| Formula | Case | Method | Remark | Result |
|---|---|---|---|---|
| Mo solute at the (11-23)[1-100] STGB in hcp Ru | taking the place of ruthenium atoms, 3.63 solute atoms per square nanometre | r2SCAN + Landauer transport | this method missed its lab check on pure metals' clean boundaries; may not be converged | specific resistance added to the clean boundary's 0.013 fΩ m²; specific resistance 0.662 fΩ m²; mean electron reflection probability 53.5 %; Landauer conductance per area 0.8087 ×10¹⁵ S/m² |
| Zn-decorated Σ5 (310)[001] symmetric tilt GB in face-centred cubic Cu | taking the place of copper atoms, 4.95 solute atoms per square nanometre | r2SCAN + Landauer transport | this method missed its lab check on pure metals' clean boundaries; may not be converged | specific resistance added to the clean boundary's -0.019 fΩ m²; specific resistance 0.134 fΩ m²; mean electron reflection probability 13.3 %; Landauer conductance per area 0.9931 ×10¹⁵ S/m² |
| chlorine replacing aluminum at a Σ9 (221)/[1-10] symmetrical tilt grain boundary in NiAl with the CsCl structure | 4.06 solutes per nm² of boundary | PBEsol + Landauer transport | the same calculation in r2SCAN missed its lab check on pure metals' clean boundaries; a lower structure may exist; may not be converged | specific resistance added to the clean boundary's 0.38 fΩ m²; specific resistance 1.44 fΩ m²; mean electron reflection probability 60.5 %; Landauer conductance per area 0.4202 ×10¹⁵ S/m² |
| Ti at the Σ11 (113)[1-10] symmetric tilt grain boundary in fcc Rh | substituting for Rh, 8.35 solute atoms per nm² | r2SCAN + Landauer transport | this method missed its lab check on pure metals' clean boundaries; may not be converged | specific resistance added to the clean boundary's 0.468 fΩ m²; specific resistance 0.662 fΩ m²; mean electron reflection probability 60.9 %; Landauer conductance per area 0.9207 ×10¹⁵ S/m² |
| Al-on-Ir point defect in the 52.2° asymmetric (3 -4 0)//(2 -11 10) Σ75 grain boundary of IrAl (CsCl structure) | most favorable arrangement found at an antisite density of 5.95 nm⁻² | LAK + Landauer transport | the same calculation in r2SCAN missed its lab check on pure metals' clean boundaries; includes any change in the boundary's own structure; a lower structure may exist; may not be converged | specific resistance added to the clean boundary's 6.26 fΩ m² |
| Zn at the Σ = 9 (114)[1-10] symmetric tilt grain boundary in bcc Mo | taking the place of molybdenum atoms, 1.19 solute atoms per square nanometre | LAK + Landauer transport | the same calculation in r2SCAN missed its lab check on pure metals' clean boundaries; may not be converged | specific resistance added to the clean boundary's -0.041 fΩ m²; specific resistance 0.917 fΩ m²; mean electron reflection probability 52.1 %; Landauer conductance per area 0.5679 ×10¹⁵ S/m² |
| titanium on the Sc sublattice at the Σ5 (210)[001] symmetric tilt grain boundary in L1₂-ordered Al<sub>3</sub>Sc | 2.68 solutes per nm² of boundary | PBEsol + Landauer transport | the same calculation in r2SCAN missed its lab check on pure metals' clean boundaries; may not be converged | specific resistance added to the clean boundary's 0.17 fΩ m²; specific resistance 1.65 fΩ m²; mean electron reflection probability 48.8 %; Landauer conductance per area 0.2963 ×10¹⁵ S/m² |
| Ti-decorated Σ5 (210)[001] symmetric tilt GB in face-centred cubic Ir | taking the place of iridium atoms, 6.05 solute atoms per square nanometre | LAK + Landauer transport | the same calculation in r2SCAN missed its lab check on pure metals' clean boundaries; may not be converged | specific resistance added to the clean boundary's 0.769 fΩ m²; specific resistance 1.25 fΩ m²; mean electron reflection probability 71.7 %; Landauer conductance per area 0.5719 ×10¹⁵ S/m² |